[HSE06 on r2SCAN geometries] amorphous ternary oxide containing indium and zinc in a mole ratio of 1 to 5, O atom (bonded to 1 In and 3 Zn at 1.94 to 2.24 Å) (the lower in coupling of 2 such), quenched, defect-free, sample ID 5 (remark: such values missed their lab check; a learned potential made the glass): ¹⁷O NMR quadrupolar coupling parameter C_Q = -2.08 MHz
[DFT-HSE06] near-interfacial V_O center in the Al2O3 (amorphous)/β-Ga2O3(-201) stack, 5.0 Å into the a-Al2O3 from interface 1 (remark: one site in one model; one charge is only metastable; a lower structure may be missing; this method missed its lab check): thermodynamic transition level ε(+2/+1) relative to the β-Ga2O3 VBM = 4.99 eV, thermodynamic transition level ε(+2/0) relative to the β-Ga2O3 VBM = 4.53 eV
[DFT-HSE06] BN (F-43m), C on N's site next to interstitial H, charge -1, spin 1/2, about Cs symmetry, nucleus: N with 1 H at 1.04 Å and 3 B at 1.53 Å, 2.38 Å from the atom with the most spin (remark: this charge is never the stable one; the sign means little, as η is near 1): ¹⁴N nuclear quadrupole coupling constant = 0.38 MHz, ηQ = 0.94
[optB86b-vdW on r2SCAN geometries] CMo2 (No. 60), solute In atoms, chemical potentials bounded by the elemental phases or spontaneous vacancy formation, competing compounds not considered (remark: the same calculation in r2SCAN missed its lab check): Mo-rich equilibrium activation enthalpy of diffusion via V_Mo, with its most stable site as the zero of energy = 5.23 eV, activation energy for Mo-vacancy-mediated diffusion at equilibrium under C-rich conditions, referenced to the most stable site = 4.95 eV
[DFT-HSE06] monoclinic HfO2 (No. 14), H interstitial next to W on the Hf site, charge 0, spin 1/2, about C1 symmetry, nucleus: O with 1 H at 2.07 Å, 3 Hf at 2.09 to 2.26 Å and 1 W at 2.13 Å, 2.13 Å from the atom with the most spin: a_iso(¹⁷O) = 3.95 MHz, anisotropic ¹⁷O hyperfine coupling constant b (A∥ = a + 2b) = -3.92 MHz, electric quadrupole interaction constant eQV_zz/h of O-17 = -2.67 MHz, ηQ = 0.44, atomic spin population (Voronoi partitioning) = 0.025 electrons, PAW-sphere s spin population of the atom = -0.001 electrons
[r2SCAN with a full core hole] amorphous-phase Ga2O3, O atom (neighbours Ga at 1.86 Å (which has 4 O), Ga at 1.87 Å (4 O), Ga at 1.90 Å (4 O)), pristine, quenched model 7, 1 eV broadening, energies calibrated against the measured ZnO peak (remark: such values missed their lab check; a learned potential made the glass): rising-edge energy at 0.25 Mb in the O K-edge absorption spectrum = 533.32 eV, normalized first moment of the O K-edge XAS spectrum over 528–548 eV = 538.84 eV, location of the 1st of 3 maxima in the O K-edge absorption cross-section = 534.9 eV, photon energy of O K-edge absorption peak 2 of 3 = 537.1 eV, O K-edge absorption peak energy (3rd of 3 peaks) = 546.7 eV
[HSE06 on r2SCAN geometries] amorphous indium gallium zinc oxide with an atomic ratio of In:Ga:Zn = 1:4:1, Ga atom (bonded to 4 O; 3.28 Å from the defect) at an O vacancy (charge 0; the missing O was bonded to 1 In and 2 Ga; nearest metals Ga at 1.8 Å, In at 1.8 Å, Ga at 2.6 Å, Ga at 3.3 Å and Ga at 3.3 Å) (remark: such values missed their lab check; a learned potential made the glass): NQCC C_Q for Ga-71 = 10.1 MHz
[LC-ωPBE-D3(BJ)/SMD//B3LYP-D4] the aqueous cleavage of the Si-N bond of Si(OSiH3)(NH2)2-NHSiH3 (a cluster model of silicon oxynitride) by two HF, 3 further explicit waters, etchant at 1 mol/L, its parts already together, associative path (remark: this method missed its lab check; probably overstates the barrier, as another protonated group would leave first; another path, with a much lower barrier, may be taken instead; ωB97M-V's Si-N barriers are far below those from measured etch rates): Gibbs free energy of activation ΔG‡ at 25 °C for the greatest climb from the reactants or any previously reached minimum = 25.2 kJ mol⁻¹, per-bond log10 TST rate (rate in s⁻¹) for 1 M preassociated etchant at T = 25 °C = 8.4
[DD-r2SCAN] wurtzite AlN (P63mc), Ge on Al's site next to Zn on Al's site, in its lowest form at each charge (remark: not checked against measurements): lowest principal value of the force dipole tensor at defect charge q = +1, Fermi level at the top of the valence band (positive when it dilates the crystal) = 4.0 eV, intermediate principal value of the elastic dipole tensor (positive = expansive) for charge state +1, Fermi level at the VBM = 4.4 eV, P_max(q = +1, EF = E_VBM), largest eigenvalue of the elastic dipole tensor (positive = expansion) = 9.9 eV
[r2SCAN+rVV10] α-cristobalite SiO2(101) surface with 4.9 single silanol groups/nm², reaction Sn-O-H* + SiMe3(NMe2) → Sn-O-SiMe3* + HNMe2 (next cycle's ligand exchange; following O-H* + SnCl4 → O-SnCl3* + HCl and then O-SnCl3* + H2O → O-SnCl2(OH)* + HCl and then O-SnCl2(OH)* + H2O → O-SnCl(OH)2* + HCl and then O-SnCl(OH)2* + H2O → O-Sn(OH)3* + HCl; the grafted Sn is bonded to one O and one OH of the surface), in-plane supercell area of 1.63 nm² (remark: the reference surface relaxed to a lower form; the saddle covers only a later part of the step; the starting fragment isn't quite the equation's; so low a frequency is only rough): lower bound on the imaginary frequency of the transition state = 89 cm⁻¹
[r2SCAN on HSE06 geometries] MgO (No. 225), Li on the Mg site next to Li on the Mg site, charge -1, spin 1/2, about C2v symmetry, nucleus: Li with 5 O at 2.02 to 2.19 Å, part of the defect, 2.33 Å from the atom with the most spin, mean of 2 alike (remark: HSE06, which gave the structure, may spread the hole too far): isotropic HFCC of ⁷Li = -3.16 MHz, lithium-7 axial hyperfine parameter (A∥ − a_iso)/2 = 1.23 MHz, CQ(⁷Li) = -0.03 MHz, atomic spin population (Voronoi partitioning) = -0.001 electrons
[DFT-HSE06] zincite (OZn), Pb on the Zn site, charge +1, spin 1/2, about C3v symmetry, nucleus: Zn with 4 O at 1.97 to 1.98 Å, 5.24 Å from the atom with the most spin: eQV_zz/h (⁶⁷Zn) = 1.91 MHz, ηQ = 0.00, atomic spin population (Voronoi partitioning) = 0.001 electrons
[DFT-HSE06] α-Al2O3 (No. 167), Re on the Al site, charge +2, spin 1, about C1 symmetry, nucleus: Al with 6 O at 1.84 to 1.96 Å, 3.33 Å from the atom with the most spin, the lower in axial coupling's size of 2 such (remark: the isotropic part lacks core polarization): smallest-magnitude principal component of A(²⁷Al) = 5.87 MHz, principal ²⁷Al hyperfine coupling of second-largest magnitude = 6.03 MHz, principal ²⁷Al hyperfine coupling of largest magnitude = 8.98 MHz
[PBE0-D3(BJ)/SMD//B3LYP-D4] Si-Ge hydrolysis step in acidic wet etching of SiGe (modeled by the Si(OH)3-GeH3 cluster) with aqueous H3O⁺, associative attack at 1 molar etchant, with 3 more water molecules included explicitly (remark: this method missed its lab check; probably too high, as the hydronium must stay beside the bond; ωB97M-V's barriers for Ge and SiGe are far above those from measured etch rates): Gibbs free energy of activation ΔG‡ at 25 °C for the greatest climb from the reactants or any previously reached minimum = 123.5 kJ mol⁻¹, log10 of the pseudo-first-order Eyring rate constant per bond in s⁻¹ at 25 °C and 1 mol/L etchant = -8.8
[B3LYP-D4/C-PCM] the second transition state in the aqueous oxidation of the Si-Si bond of Si(OH)-Si at a corner of a ten-atom cage cut from silicon and capped with H, as on a (111) face (a cluster model of silicon) by H2O2 with F⁻, 3 further explicit waters, etchant at 1 mol/L, its parts already together, multistep oxidation; at this point: Si-O forms, Si-Si breaks, O-O breaks and H transfer: distance between the central Si and the leaving Si = 2.552 Å, imaginary frequency magnitude = 388 cm⁻¹
[r2SCAN on r2SCAN+rVV10 geometries] Hf-doped 2H-MoSe2 (P63/mmc) with 4.17% of Mo sites substituted (6.7×10²⁰ cm⁻³), layered bulk, periodic dopants (q = 0), undoped r2SCAN+rVV10 cell, w/o SOC (remark: the same calculation in HSE06 missed its lab check): computed energy gap change of the dopant-free host with an equal number of holes in a homogeneous neutralizing background = 0.014 eV
[DFT-r2SCAN] an extra Co atom in amorphous TiSi2O6, charge 0, mean over cells' lowest sites (remark: not checked against measurements; a learned potential made the glass; charge or spin leaves the guest in some cells): solution energy referenced to bulk Co = 1.85 eV, solution energy relative to a free cobalt atom = -2.77 eV
[HSE06 on r2SCAN+rVV10 geometries] sphalerite-type ZnO with Na and B occupying 16.7% and 16.7% of the cation sublattice, respectively, relaxed lattice parameters and positions (zero stress), one Zn32Na8B8O48 SQS, no configurational averaging (remark: not checked against measurements): valence-band maximum relative to that of the wurtzite phase, aligned at the anions = -0.14 eV, ΔEc relative to wurtzite (anion-aligned) = -0.05 eV
[DFT-r2SCAN] AlCo (No. 221), strained along the (111) plane normal, no lateral cell relaxation (remark: run without spin, though a magnetic state lies lower at the highest stress): volume change at 18% tensile strain = 18.0 %, volume change at 21% tensile strain = 21.0 %, volume change at 24% tensile strain = 24.0 %, volume change at 27% tensile strain = 27.0 %, volume change at 30% tensile strain = 30.0 %, volume change at 33% tensile strain = 33.0 %
[r2SCAN+rVV10 with HSE06 band edges] BiSbTe3 (No. 10), H on the Te site, ordered alloy, site 2n, 1 × Sb + 2 × Bi at ⟨d⟩ = 3.04 Å, defect-favouring growth conditions, Δμ(H) = -0.71 eV and Δμ(Te) = -0.22 eV vs. the elements (remark: an unsure finite-size correction; not checked against measurements): formation energy E_f of the defect with charge -1 for a Fermi level at the top of the valence band = 2.68 eV
[DFT-r2SCAN] amorphous ternary oxide containing indium and gallium in a mole ratio of 1 to 5, O atom (bonded to 1 In and 2 Ga at 1.85 to 2.07 Å), quenched, defect-free, sample ID 7 (remark: such values missed their lab check; a learned potential made the glass): ¹⁷O NMR quadrupolar coupling parameter C_Q = 6.35 MHz, asymmetry parameter η of the electric field gradient tensor = 0.18
[DFT-r2SCAN] Ti substituting for Co at the coincidence interface of B20 CoSi(001) with O-terminated α-quartz SiO2(0001), substituting on the most compressed Co site, one solute atom per 1.54 nm², matched at 8:7 surface cells, rotated by 0°, SiO2 strained by 2.9% and 1.8% (remark: not checked against measurements; an idealized interface, with no sites tried inside the SiO2; the partner has distorted; r2SCAN probably overstates its magnetism; the host has moments that may be an artifact; the interface was relaxed in a higher electronic state): E_seg relative to a substitutional site in bulk CoSi (negative if bound) = -0.38 eV
[DFT-r2SCAN] CdSe (No. 216), cleavage along the (100) plane, cleaved between atomic layers 1.53 Å apart, one surface Se-terminated and the other Cd-terminated: maximum atomic moment m_max at a rigid cleavage opening of 1.9 Å = 0.24 Bohr magnetons, maximum atomic moment m_max at a rigid cleavage opening of 2.6 Å = 0.38 Bohr magnetons, maximum atomic moment m_max at a rigid cleavage opening of 3.6 Å = 0.45 Bohr magnetons
[optB88-vdW//rev-vdW-DF2] reaction Ir(C2H4)2(acac)* → Ir(CH3C(O)CC(CH3)O)(C2H4)2* + H* on Ir(111) precovered with 5.0 C2H5 per nm², 1.61 nm² cell, acac: acetylacetonate (remark: the same calculation in rev-vdW-DF2 missed its lab check on clean surfaces' barriers; the barrier may be far too high, as the top wasn't joined to the reactant; no saddle, as the path falls straight to the products): proposed-path barrier height above the adsorbed initial state = 2.84 eV